Computed values

## Na2IrH5 [Pnma], 193Ir Mössbauer spectrum
r2SCAN meta-GGA results
Ir IS vs. Ir metal: 0.06 mm/s

## CuIrRhHf [Pmmm], 193Ir Mössbauer effect
r2SCAN meta-GGA results
Ir IS vs. Ir metal: 0.61 mm/s

## Ir3VZr2 [P63/mmc], 193Ir Mössbauer effect
r2SCAN meta-GGA results
Ir IS vs. Ir metal: 1.37 mm/s

## Cr3IrB3 [Cmcm], 193Ir Mössbauer spectrum
r2SCAN meta-GGA results
Ir IS vs. Ir metal: 0.51 mm/s

## IrLa4S3 [Cmmm], 193Ir Mössbauer effect
r²SCAN+rVV10 results
Ir IS vs. Ir metal: 3.76 mm/s

## IrNaF6 [C2/m], 193Ir Mössbauer effect
r2SCAN meta-GGA results
Ir IS vs. Ir metal: -0.42 mm/s

## IrHf2 [I4/mcm], 193Ir Mössbauer effect
r2SCAN meta-GGA results
Ir IS vs. Ir metal: 2.26 mm/s

## Ir3AcGe2 [P6/mmm], 193Ir Mössbauer effect
r2SCAN meta-GGA results
Ir IS vs. Ir metal: -0.66 mm/s